Simulation summary

We ran r2SCAN+rVV10 on substitutional Cd on the Sc site (CdSc) (4-fold site) in rhombohedral CaMgSc4O8 in R3m, no. 160 (1 of 16 replaced) and found that its net spin magnetic moment per cell is 1 Bohr magnetons and its maximum spin magnetic moment on a single atom is 0.142 Bohr magnetons.
We ran mBJ on substitutional Au on the Si site (AuSi) in ringwoodite (Mg2SiO4) (1 of 8 replaced) and found that its net spin magnetic moment per cell is 3 Bohr magnetons and its maximum spin magnetic moment on a single atom is 1.041 Bohr magnetons.
When Fe substituting for Mn in KMnCl3 in P-1 (1 in 6) is calculated with r2SCAN, the net spin magnetic moment per cell is 1 Bohr magnetons and the maximum spin magnetic moment on a single atom is 4.393 Bohr magnetons.
We ran HSE06 on substitutional Al on the Si site (AlSi) in cubic BaSi2 (1 of 32 replaced) and found that its net spin magnetic moment per cell is 1 Bohr magnetons and its maximum spin magnetic moment on a single atom is 0.101 Bohr magnetons.
When substitutional In on the Pb site (InPb) in tetragonal SrPbSe2 in P4/mmm, no. 123 (1 of 8 replaced) is calculated with PBEsol (remark: doubtful), the net spin magnetic moment per cell is 0.494 Bohr magnetons and the maximum spin magnetic moment on a single atom is 0.115 Bohr magnetons.
When substitutional As on the Se site (AsSe) (site 2 of 2) in trigonal Pb3SSeTe in P3m1, no. 156 (1 of 6 replaced) is calculated with HSE12 (remark: doubtful), the net spin magnetic moment per cell is 0.499 Bohr magnetons and the maximum spin magnetic moment on a single atom is 0.032 Bohr magnetons.
When substitutional P on the Mg site (PMg) in CaIrO3-type MgGeO3 (1 of 6 replaced) is calculated with PBEsol, the net spin magnetic moment per cell is 0.958 Bohr magnetons and the maximum spin magnetic moment on a single atom is 0.307 Bohr magnetons.
When Si substituting for P in KPO2F2 in Pnma (1 in 4) is calculated with PBEsol+D3(BJ), the net spin magnetic moment per cell is 1 Bohr magnetons and the maximum spin magnetic moment on a single atom is 0.501 Bohr magnetons.
When neutral interstitial Co (Co_i) in tetragonal HfCoAl2 in P4/mmm, no. 123 (32-atom host supercell) is calculated with HSE06 (remark: doubtful), the net spin magnetic moment per cell is 7.783 Bohr magnetons.
When substitutional Si on the P site (SiP) in monoclinic SrRuP2O8 in C2/m, no. 12 (1 of 6 replaced) is calculated with LDA, the net spin magnetic moment per cell is 6.939 Bohr magnetons and the maximum spin magnetic moment on a single atom is 1.482 Bohr magnetons.
When a neutral Zn monovacancy (VZn) (site 1 of 3) in orthorhombic Mg2Zn3S4Se in Imm2, no. 44 (30-atom host supercell) is calculated with SOGGA11 (remark: doubtful: the moment doesn't fit the electron count, so bands are partly filled on this k-mesh), the net spin magnetic moment per cell is 0.742 Bohr magnetons and the maximum spin magnetic moment on a single atom is 0.119 Bohr magnetons.
When a neutral H vacancy in H2MnAsO5 in C2/c (36-atom cell) is calculated with vdW-DF2 (remark: not the ground state), the net spin magnetic moment per cell is 15 Bohr magnetons and the maximum spin magnetic moment on a single atom is 3.556 Bohr magnetons.
We ran PBEsol on substitutional S on the F site (SF) in monoclinic SrPO3F in P21/c, no. 14 (1 of 4 replaced) and found that its net spin magnetic moment per cell is 1 Bohr magnetons and its maximum spin magnetic moment on a single atom is 0.427 Bohr magnetons.
When substitutional Zn on the Nb site (ZnNb) in fergusonite YNbO4 (1 of 4 replaced) is calculated with PBEsol, the net spin magnetic moment per cell is 3 Bohr magnetons and the maximum spin magnetic moment on a single atom is 0.628 Bohr magnetons.
We ran r2SCAN+rVV10 on Nb substituting for Mg in MgSiO3 post-perovskite in Cmcm (1 in 12) and found that its net spin magnetic moment per cell is 1 Bohr magnetons and its maximum spin magnetic moment on a single atom is 0.512 Bohr magnetons.
When substitutional Sb on the Hg site (SbHg) (site 2 of 2) in trigonal MgHgZnS3 in P3m1, no. 156 (1 of 6 replaced) is calculated with HSE06 (remark: doubtful), the net spin magnetic moment per cell is 0.500 Bohr magnetons and the maximum spin magnetic moment on a single atom is 0.080 Bohr magnetons.
When substitutional Ta on the Ga site (TaGa) in chalcopyrite CuGaSe2 (1 of 10 replaced) is calculated with PBEsol, the net spin magnetic moment per cell is 1.926 Bohr magnetons and the maximum spin magnetic moment on a single atom is 0.913 Bohr magnetons.
When neutral interstitial P (P_i) in trigonal In3P2Sb in P3m1, no. 156 (48-atom host supercell) is calculated with HSE06 (remark: doubtful), the net spin magnetic moment per cell is 0.500 Bohr magnetons and the maximum spin magnetic moment on a single atom is 0.110 Bohr magnetons.
We ran PBEsol on F substituting for O (next to 1 Cu and 2 W) in CuGaW2O8 in C2/c (1 in 32) (remark: doubtful: the moment doesn't fit the electron count, so bands are partly filled on this k-mesh) and found that its net spin magnetic moment per cell is 0.633 Bohr magnetons and its maximum spin magnetic moment on a single atom is 0.089 Bohr magnetons.
We ran r2SCANh on a neutral In interstitial in InYAl2N4 in P3m1 (under +3% of biaxial strain in the (0001) plane (on the ordered crystal's own axes), 32-atom cell) (remark: doubtful) and found that its net spin magnetic moment per cell is 0.500 Bohr magnetons and its maximum spin magnetic moment on a single atom is 0.090 Bohr magnetons.
When a neutral As-on-Zn antisite in La2CdZnAs2O2 in P-4m2 (32-atom cell) is calculated with PBEsol (remark: doubtful: the moment doesn't fit the electron count, so bands are partly filled on this k-mesh), the net spin magnetic moment per cell is 0.778 Bohr magnetons and the maximum spin magnetic moment on a single atom is 0.186 Bohr magnetons.
When neutral interstitial N (N_i) in orthorhombic Ca3InN3 in Cmcm, no. 63 (28-atom host supercell) is calculated with LAK, the net spin magnetic moment per cell is 1 Bohr magnetons.
We ran AM05 on substitutional Pt on the Li site (PtLi) (site 1 of 3) in rhombohedral Li7TaO6 in R3, no. 146 (1 of 28 replaced) and found that its net spin magnetic moment per cell is 0.999 Bohr magnetons and its maximum spin magnetic moment on a single atom is 0.601 Bohr magnetons.
When substitutional Mg on the Bi site (MgBi) (site 1 of 2) in triclinic BiTaO4 in P-1, no. 2 (1 of 4 replaced) is calculated with TASK, the net spin magnetic moment per cell is 1 Bohr magnetons and the maximum spin magnetic moment on a single atom is 0.224 Bohr magnetons.
We ran LDA on a neutral Se vacancy (site 1 of 5) in HfZr4Se10 in C2/m (30-atom cell) and found that its net spin magnetic moment per cell is 0.000 Bohr magnetons and its maximum spin magnetic moment on a single atom is 0.000 Bohr magnetons.
When Fe substituting for Sn in SnS2 in Fd-3m (25% Fe) is calculated with optB88-vdW+U, the net spin magnetic moment per cell is 4 Bohr magnetons and the maximum spin magnetic moment on a single atom is 3.682 Bohr magnetons.
When substitutional Ga on the Al site (GaAl) in orthorhombic ZnCrAlS4 in Imma, no. 74 (1 of 4 replaced) is calculated with r2SCAN, the net spin magnetic moment per cell is 12 Bohr magnetons and the maximum spin magnetic moment on a single atom is 2.869 Bohr magnetons.
When Ru substituting for Ta in KTaO3 in Pm-3m (1 in 8) is calculated with r2SCAN, the net spin magnetic moment per cell is 3 Bohr magnetons and the maximum spin magnetic moment on a single atom is 1.683 Bohr magnetons.
We ran LAK on a neutral C monovacancy (VC) in monoclinic Ga3SiCN3 in Pm, no. 6 (32-atom host supercell) and found that its net spin magnetic moment per cell is 2 Bohr magnetons and its maximum spin magnetic moment on a single atom is 0.216 Bohr magnetons.
We ran r2SCAN+D3(BJ) on substitutional Cl on the S site (ClS) (site 3 of 5) in a sheet of ordered Hf0.6Ti0.4S2 (1 of 20 replaced) (remark: doubtful) and found that its net spin magnetic moment per cell is 0.333 Bohr magnetons and its maximum spin magnetic moment on a single atom is 0.197 Bohr magnetons.
We ran PBEsol on substitutional Y on the La site (YLa) in hexagonal La3MnAlS7 in P63, no. 173 (1 of 6 replaced) (remark: not the ground state) and found that its net spin magnetic moment per cell is 10 Bohr magnetons and its maximum spin magnetic moment on a single atom is 4.160 Bohr magnetons.
We ran HSE06 on a neutral Te vacancy in MnNiSTe in R3m (28-atom cell) (remark: doubtful) and found that its net spin magnetic moment per cell is 21.09 Bohr magnetons and its maximum spin magnetic moment on a single atom is 4.341 Bohr magnetons.